{"formula": "monoclinic HfO2", "case": "vacancy–W defect pair (Vac_{Hf}–W_{Hf}), charge -3, spin 1/2, about C1 symmetry, nucleus: Hf with 7 O at 2.06 to 2.25 Å, 3.48 Å from the atom with the most spin", "xc": "r2SCAN on HSE06 geometries", "net spin on the atom (in its Voronoi cell) [electrons]": 0.003}
{"formula": "4H-SiC", "case": "complex formed by a vanadium substitutional on Si and a B substitutional on Si, 4H polytype, charge -1, spin 1/2, on the hexagonal site of Si and the quasi-cubic site of Si, about C1 symmetry, nucleus: V with 4 C at 1.95 to 2.02 Å, part of the defect and with the most spin", "xc": "HSE06", "net spin on the atom (in its Voronoi cell) [electrons]": 1.024, "net s spin on the atom (in its PAW sphere) [electrons]": 0.009, "net d spin on the atom (in its PAW sphere) [electrons]": 0.996}